Computed values

orthorhombic germanium dioxide (#40), O-site Se (Se_O) (site 2 of 3), 1 out of 24 by LDA (remark: doubtful: it includes the strain energy of another functional's geometry) -> substitution energy 2.77 eV
2H-tungsten ditelluride, W-site Ce (Ce_W), 1 out of 8 by rVV10 -> substitution energy -1.15 eV
monoclinic InGa5N2As4 (#6), As-site Sb (Sb_As) (site 3 of 4), 1 out of 8 by SevenNet-0 (machine-learned potential) -> substitution energy 0.52 eV
monoclinic Ga7AlP2Sb6 (#8), Ga-site Ge (Ge_Ga) (site 4 of 7), 1 out of 21 by PET-OMat-S+D3(BJ) (machine-learned potential) -> substitution energy 0.92 eV
rhombohedral LiLa2FeO6 (#148), O-site S (S_O), 1 out of 24 by PBEsol (remark: not the ground state) -> substitution energy 3.62 eV
tetragonal BaAu2InBi (#119), In-site Cd (Cd_In), 1 out of 5 by optB88-vdW (remark: doubtful: it includes the strain energy of another functional's geometry) -> substitution energy 0.07 eV
monoclinic Cu2HgSiSeTe3 (#8), Hg-site Zn (Zn_Hg), 1 out of 4 by SevenNet-0 (machine-learned potential) -> substitution energy -0.62 eV
In3PAs2 (Pm), S substituting for P (site 1 of 2), 1 in 4 by HSE06 (remark: doubtful: it includes the strain energy of another functional's geometry) -> substitution energy 0.27 eV
monoclinic GaAl3P2Sb2 (#8), Sb-site Ge (Ge_Sb) (site 2 of 2), 1 out of 12 by PBEsol -> substitution energy 0.51 eV
cubic zinc sulfide, Zn-site Mn (Mn_Zn), 1 out of 16 by PBEsol -> substitution energy 0.79 eV
tetragonal Ba2BiNbO6 (#87), Nb-site Zr (Zr_Nb), 1 out of 4 by PET-OMat-S (machine-learned potential) -> substitution energy -1.05 eV
monoclinic TiMoGe4 (#12), Ti-site Zr (Zr_Ti), 1 out of 6 by HSE06 -> substitution energy -0.10 eV
In2Ga4P5As (P3m1), Pb substituting for Ga (site 2 of 4), 1 in 16 by r²SCAN+rVV10 -> substitution energy 2.04 eV
monoclinic Ti3CuAl2 (#10), Cu-site Co (Co_Cu), 1 out of 4 by r²SCAN -> substitution energy 0.04 eV
tetragonal Cu3AsS4 (#121), S-site C (C_S), 1 out of 16 by r²SCAN+D3(BJ)-ATM (remark: doubtful: it includes the strain energy of another functional's geometry) -> substitution energy 3.55 eV
orthorhombic Cd2GeAs4 (#62), Cd-site vanadium, 1 out of 8 by r²SCAN+D3(BJ) -> substitution energy 0.27 eV
Ba2Pd4SbBi3 (C222), Pt substituting for Pd (site 2 of 3), 1 in 12 by AM05 (remark: doubtful: it includes the strain energy of another functional's geometry) -> substitution energy 0.23 eV
NbAu2 (P6/mmm), Ag substituting for Nb, 1 in 9 by OFR2 (remark: doubtful: it includes the strain energy of another functional's geometry) -> substitution energy 1.27 eV
monoclinic Pb4Hf3TiO12 (#6), Pb-site Sn (Sn_Pb) (site 3 of 3), 1 out of 8 by PET-OMat-S (machine-learned potential) -> substitution energy 0.11 eV
Zr2Ti3Ir (R-3m), Hf substituting for Zr, 1 in 8 by HSE06 -> substitution energy 0.07 eV
tetragonal Al8Ge (#139), Al-site Zn (Zn_Al) (next to 11 Al and 1 Ge), 1 out of 24 by PBEsol+D3(BJ) (remark: doubtful: it includes the strain energy of another functional's geometry) -> substitution energy 0.11 eV
zinc-blende indium phosphide, In-site B (B_In), 1 out of 16 by HSE06 (remark: doubtful: it includes the strain energy of another functional's geometry) -> substitution energy 1.53 eV
cubic IrPtSi (#216), Si-site Bi (Bi_Si), 1 out of 8 by PBEsol -> substitution energy 4.55 eV
hexagonal zirconium monophosphide, P-site S (S_P) (site 1 of 2), 1 out of 16 by MACE-MPA-0 (machine-learned potential) -> substitution energy 0.05 eV
hexagonal RhCo7 (#187), Co-site Ir (Ir_Co) (site 1 of 3), 1 out of 21 by r²SCAN-L (remark: doubtful: it includes the strain energy of another functional's geometry) -> substitution energy -0.01 eV
tetragonal TbNiBC (#129), Ni-site Pd (Pd_Ni), 1 out of 8 by PBEsol -> substitution energy 0.12 eV
trigonal Mo3S3Se2Te (#156), Te-site As (As_Te), 1 out of 4 by PET-OMat-S+D3(BJ) (machine-learned potential) -> substitution energy 0.00 eV
tetragonal magnesium orthosilicate (#141), Mg-site As (As_Mg), 1 out of 8 by MS-PBEl (remark: doubtful: it includes the strain energy of another functional's geometry) -> substitution energy 6.99 eV
Hg5SeTe4 (I-4), Au substituting for Hg (next to 4 Te), 1 in 15 by N12 -> substitution energy 0.66 eV
HgZn4Te5 (I-4m2), Bi substituting for Te (site 1 of 3), 1 in 25 by PET-OMat-S+D3(BJ) (machine-learned potential) -> substitution energy 1.75 eV
orthorhombic HfPtSi (#62), Si-site Fe (Fe_Si), 1 out of 8 by MACE-MPA-0 (machine-learned potential) -> substitution energy 1.87 eV
trigonal TiPtS4 (#164), Pt-site Rh (Rh_Pt), 1 out of 6 by MACE-MPA-0+D3(BJ) (machine-learned potential) -> substitution energy -0.15 eV